Simulation summary

O6 Si2 Sn1 in C2 / PBEsol / density 3.532 g cm⁻³ / average nearest-neighbor distance 1.662 Å / a-axis length 9.199 Å / b-axis length 4.869 Å / lattice constant c 5.686 Å / conventional unit-cell parameter β 90.69 degrees
gamma′-AlPt3 / PBEsol / density 17.44 g cm⁻³ / average nearest-neighbor distance 2.742 Å / a-axis length 3.877 Å / average distance from the Al site to its 12 nearest neighbors 2.742 Å; vs experiment: a = 3.876 Å (Cu3Au type); AlPt3 (phase not stated): density = 17.453 g/cm³ (X-ray)
Co3 Pd1 in Pmmm / PBEsol / density 10.15 g cm⁻³ / average nearest-neighbor distance 2.416 Å / a-axis length 2.571 Å / b-axis length 3.480 Å / lattice constant c 5.178 Å / average distance from the Co site to its 12 nearest neighbors 2.527 Å
Au4PdIn2Sn in Pmm2 / PBEsol / density 13.27 g cm⁻³ / average nearest-neighbor distance 2.751 Å / a-axis length 3.424 Å / b-axis length 4.300 Å / lattice constant c 10.56 Å / average distance from the Pd site to its 7 nearest neighbors 2.833 Å
ordered InSb0.25As0.75 in Pmm2 / LDA / density 5.832 g cm⁻³ / average nearest-neighbor distance 2.628 Å / a-axis length 4.328 Å / b-axis length 8.664 Å / lattice constant c 6.118 Å / average distance from the Sb site to its 4 nearest neighbors 2.753 Å
Au1 C4 Rb4 Rh1 in P-3m1 / PBE / density 4.126 g cm⁻³ / average nearest-neighbor distance 2.202 Å / a-axis length 5.524 Å / lattice constant c 10.50 Å / average distance from the Rh site to its 2 nearest neighbors 1.979 Å
C2 Nb1 V1 in R-3m / PBEsol / density 7.021 g cm⁻³ / average nearest-neighbor distance 2.129 Å / a-axis length 3.050 Å / lattice constant c 14.78 Å / average distance from the V site to its 6 nearest neighbors 2.109 Å
B1 N2 Sc1 in R3 / r2SCAN+D3(BJ) / density 2.985 g cm⁻³ / average nearest-neighbor distance 1.609 Å / a-axis length 4.956 Å / lattice constant c 19.72 Å / average distance from the Sc site to its 3 nearest neighbors 2.044 Å
Ba1 C1 O3 in P6_3/mmc / LDA / density 5.034 g cm⁻³ / average nearest-neighbor distance 1.571 Å / a-axis length 5.359 Å / lattice constant c 5.235 Å / shortest Ba nearest-neighbor distance 2.692 Å; vs experiment: Ba1 C1 O3 (witherite, Pnma): density = 4.29 g/cm³ (specific gravity)
As2 B2 In1 P1 in P3m1 / PBEsol / density 5.289 g cm⁻³ / average nearest-neighbor distance 2.119 Å / a-axis length 3.202 Å / lattice constant c 22.43 Å / average distance from the B site to its 4 nearest neighbors 1.998 Å
GaAlAs2 in P3m1 / PBEsol / density 4.485 g cm⁻³ / average nearest-neighbor distance 2.454 Å / a-axis length 4.000 Å / lattice constant c 19.76 Å / average distance from the As site to its 4 nearest neighbors 2.456 Å
YCrO3 in Pm-3m / PBEsol (remark: not the ground state) / density 5.837 g cm⁻³ / average nearest-neighbor distance 2.043 Å / a-axis length 3.774 Å / average distance from the Cr site to its 6 nearest neighbors 1.887 Å; vs experiment: YCrO3 (Pnma): density = 5780 kg/m³